Simulation summary

compound	symmetry	system	method	remark	result
Fe3B	I-42m	-3.6% biaxial strain in the (100) plane, other dimensions held	MVS	-	total magnetic moment per atom 1.67 μ_B/atom
Ag3TeSe4	Cmmm	-	PBEsol	doubtful	density of states N(E) averaged over approximately E_F ± 0.4 eV 0.430 states/eV per atom
Cr2Ir	Fd-3m, #227	(001) biaxial strain, ε = +1%	r2SCAN	-	density of states N(E) averaged over approximately E_F ± 0.2 eV 0.692 states/eV per atom; energy relative to the unstrained structure 3.668 meV atom⁻¹; avg. in-plane stress (+ = tension) 4.824 GPa
ordered Sc0.4In0.2Ga0.4N	R3m, #160	external pressure of 3 GPa	PBEsol	-	calculated E_gap 0.78 eV
SrHg2Ga2	P4/nmm	-1% biaxial strain in the (110) plane	r2SCAN	-	average volume per atom 23.5 Å³ per atom
ordered MgS0.125Se0.875	P3m1, #156	-	HSE06	-	cell parameter a 4.196 Å; lattice constant c 27.03 Å; D_calc 3.140 g/cc; average nearest-neighbour interatomic distance 2.545 Å; shortest Mg–X distance (X in the first shell) 2.444 Å; maximum first-shell bond length around magnesium 2.580 Å
Pt4SSe9Ti	P3m1, #156	-	r2SCAN+rVV10	-	lowest Γ-point phonon frequency excluding acoustic modes (imaginary reported as negative) 15.85 cm-1
cesium hexafluoromanganate(IV)	P-3m1, #164	(0001) biaxial strain, ε = +1%	PBEsol	doubtful	effective mass of electrons 9.32 mₑ
Pt3Ti2	Cmcm, #63	uniaxial strain ε = +0.8% along [001]	r2SCAN	-	density of states N(E) averaged over approximately E_F ± 0.2 eV 0.578 states/eV per atom; energy relative to the unstrained structure 0.712 meV atom⁻¹; uniaxial stress (+ tensile, − compressive) 1.977 GPa
AsB2InN2	Fmm2, #42	-	LAK	-	calculated minimum direct band gap 1.063 eV
Ba2Mg6Si2Ge	Ima2	-	LDA	-	density of states N(E) averaged over approximately E_F ± 0.4 eV 0.387 states/eV per atom
AuCaCuLa	F-43m, #216	-	PBEsol	-	formation energy per atom -0.44 eV atom⁻¹
CdMnNi2	I4/mmm, #139	-	r2SCAN	-	total magnetic moment per atom 0.00 μ_B/atom
HfV3Cd2C2	P3m1	-	PET-OMat-S (machine-learned potential)	without LO-TO splitting	highest-frequency Γ mode without LO–TO splitting 657 cm-1
ordered AuCd0.5Zn0.5	P4/mmm, #123	Cmmm starting structure	r2SCAN	-	D_calc 13.64 g/cc; average nearest-neighbour interatomic distance 2.828 Å; cell parameter a 4.566 Å; lattice constant c 3.339 Å; min. NN distance for Au 2.828 Å
LiLuNiSn	F-43m, #216	-	MS0	-	calculated E_gap 0.47 eV